Calculated properties

Formula & Theory & Remark & Closest Au separation at the diffusion saddle point (lowest-barrier hop) [Å] & Height above the topmost atom of the clean surface at the saddle point of the lowest-barrier hop [Å] & Atoms-in-molecules (AIM) charge at the saddle point of the minimum-barrier hop [e] & Magnitude of the adatom's Hirshfeld spin moment at the transition state of the lowest-barrier hop [μB] \\
\hline
a single Ti adatom on Au(111) under 3% of biaxial tension & r2SCAN+rVV10 & functionals disagree on its spin & 2.52 & 1.70 & 1.27 & 1.71 \\